Simulation summary

[r²SCAN] AuCuInSn3 (space group P3m1, trigonal), gallium replacing tin (site 4 of 6), 1 in 18: electronic density of states near the Fermi level (within about 0.4 eV) = 0.371 states/eV per atom
[SG4] La3Ga3Al (space group P-1, triclinic): electronic density of states near the Fermi level (within about 0.4 eV) = 0.740 states/eV per atom
[HSE] Hf6O (space group R-3, rhombohedral): electronic density of states near the Fermi level (within about 0.4 eV) = 0.344 states/eV per atom
[r²SCAN] Ti4MoC4N (space group R-3m, rhombohedral), oxygen replacing nitrogen, 1 in 4: electronic density of states near the Fermi level (within about 0.4 eV) = 0.352 states/eV per atom
[GGA-PBEsol] Heusler MnCo2Si (space group Fm-3m), Ga substituting for Si, 1 in 8: electronic density of states near the Fermi level (within about 0.4 eV) = 0.387 states/eV per atom, spin polarization near EF = 69.23 %, cell spin magnetic moment = 39 μ_B, maximum atom-resolved spin moment = 2.906 μ_B
[rev-vdW-DF2] BaCaZnIn (space group F-43m, cubic), zirconium replacing calcium, 1 in 8 (remark: doubtful): electronic density of states near the Fermi level (within about 0.4 eV) = 0.731 states/eV per atom
[GGA-PBEsol] Ba2AgGa3 (space group Fmmm, orthorhombic), hafnium replacing barium (next to 2 Ag and 10 Ga), 1 in 8: electronic density of states near the Fermi level (within about 0.4 eV) = 0.520 states/eV per atom
[r²SCAN] ThCr2Si2-type LaCo2Si2 (space group I4/mmm): electronic density of states near the Fermi level (within about 0.4 eV) = 0.699 states/eV per atom
[GGA-PBEsol] L12 Pt3Sn, lithium replacing tin, 1 in 8: electronic density of states near the Fermi level (within about 0.4 eV) = 0.444 states/eV per atom
[r²SCAN] IrPtPd4Ge8 (space group P-1): electronic density of states near the Fermi level (within about 0.4 eV) = 0.302 states/eV per atom, mixing energy relative to PtPd2Ge4 and IrPd2Ge4 in the C2/m structure = -2.305 meV/atom
[r²SCAN] Co4LiZnGe2 (space group P4/mmm, tetragonal): electronic density of states near the Fermi level (within about 0.4 eV) = 0.423 states/eV per atom, mixing energy relative to Co2ZnGe and Co2LiGe in the P4/mmm structure = -50.52 meV/atom
[r²SCAN] Mg4Ta3MnN8 (space group R-3m, rhombohedral), phosphorus replacing nitrogen (next to 3 Mg and 3 Ta), 1 in 16: electronic density of states near the Fermi level (within about 0.4 eV) = 0.243 states/eV per atom, spin polarization near EF = 30.38 %, cell spin magnetic moment = 9.257 μ_B, maximum atom-resolved spin moment = 4.144 μ_B
[r2SCAN+rVV10] β-tungsten diphosphide, gold replacing tungsten, 1 in 12: electronic density of states near the Fermi level (within about 0.4 eV) = 0.210 states/eV per atom
[optPBE-vdW] triiron silicide (space group P4/mmm, tetragonal), neutral iron-site vacancy (next to 4 Fe and 4 Si), 32-atom cell: electronic density of states near the Fermi level (within about 0.4 eV) = 0.841 states/eV per atom, spin polarization near EF = 16.33 %, cell spin magnetic moment = 29.04 μ_B, maximum atom-resolved spin moment = 2.355 μ_B
[HSE] La2CoPd3Ge4 (space group P4mm, tetragonal), yttrium replacing lanthanum (18-fold site), 1 in 8: electronic density of states near the Fermi level (within about 0.4 eV) = 0.468 states/eV per atom
[GGA-PBEsol] Mn2Fe3Co4Ni3 (space group Cm, monoclinic) (remark: doubtful): electronic density of states near the Fermi level (within about 0.4 eV) = 1.370 states/eV per atom, spin polarization near EF = -10.33 %, maximum atom-resolved spin moment = 2.262 μ_B